crystal  space group  functional  result  experiment
CsPd4S2  Cmmm  DFT (r2SCAN)  crystal density 7.11 g/cm3; energy relative to competing phases 45 meV/atom; atomisation energy per atom 3.82 eV/atom; D(E<sub>F</sub>) 0.83 per eV per atom  -
TaNb2AuC2S  R3m  DFT (r2SCAN)  crystal density 10.40 g/cm3; atomisation energy per atom 6.77 eV/atom; D(E<sub>F</sub>) 0.476 per eV per atom  -
hexagonal Sc<sub>2</sub>LuN  P6<sub>3</sub>/mmc, No. 194  DFT (r2SCAN)  crystal density 6.12 g/cm3; energy relative to competing phases 78 meV/atom; atomisation energy per atom 5.31 eV/atom; D(E<sub>F</sub>) 0.53 per eV per atom  -
orthorhombic Mo<sub>11</sub>Ta<sub>12</sub>PdO<sub>48</sub>  Fmm2, No. 42  r2SCAN+U  crystal density 7.88 g/cm3  -
Ge3SbTe2  P3m1  DFT (r2SCAN)  crystal density 5.99 g/cm3; energy relative to competing phases 129 meV/atom; atomisation energy per atom 3.06 eV/atom; D(E<sub>F</sub>) 0.31 per eV per atom  -
monoclinic TaCu<sub>16</sub>Y<sub>7</sub>O<sub>32</sub>  C2, No. 5  r2SCAN+U  crystal density 6.45 g/cm3; energy relative to competing phases 22 meV/atom  -
AgHf3Ti8S16  P-3m1  DFT (r2SCAN)  crystal density 4.85 g/cm3; energy relative to competing phases 137 meV/atom; atomisation energy per atom 5.32 eV/atom; D(E<sub>F</sub>) 0.37 per eV per atom  -
pyrite-type ruthenium ditelluride  -  r2SCAN+rVV10  crystal density 8.96 g/cm3; atomisation energy per atom 4.31 eV/atom  density = 9.066 g/cm³ (pyrite)
rhombohedral CuIr  R-3m, No. 166  DFT (r2SCAN)  crystal density 16.20 g/cm3; energy relative to competing phases 88 meV/atom; atomisation energy per atom 5.42 eV/atom; D(E<sub>F</sub>) 1.02 per eV per atom  -
wurtzite aluminium antimonide  -  r2SCAN+rVV10  crystal density 4.23 g/cm3; energy relative to competing phases 8 meV/atom; atomisation energy per atom 3.49 eV/atom  AlSb (F-43m): density = 4.26 g/cm³ (300 K), cohesive energy = 3.6 eV per atom (enthalpy of atomisation)
BaPt8HgSi8  P4/m  DFT (r2SCAN)  crystal density 10.83 g/cm3; energy relative to competing phases 18 meV/atom; atomisation energy per atom 5.47 eV/atom; D(E<sub>F</sub>) 0.24 per eV per atom  -
monoclinic HgCs<sub>2</sub>SiTe<sub>4</sub>  P2/c, No. 13  r2SCAN+rVV10  crystal density 5.12 g/cm3; energy relative to competing phases 18 meV/atom; atomisation energy per atom 2.81 eV/atom  -